First-principles data

Ba8Au5Ge in I-4 by r²SCAN -> electrons per atom (filled shells, Ba 5p) 6.0, band centre from the Fermi level (filled shells, Ba 5p) -14.38 eV, electrons per atom (filled shells, Au 5d) 9.9, band centre from the Fermi level (filled shells, Au 5d) -4.70 eV, electrons per atom (filled shells, Ge 4s) 1.8, band centre from the Fermi level (filled shells, Ge 4s) -7.35 eV
CaLaAuTe₃ in P2₁/m, No. 11 by HSE -> theoretical least direct gap 0.92 eV, theoretical band gap with spin-orbit coupling 0.77 eV, theoretical least direct gap with spin-orbit coupling 0.88 eV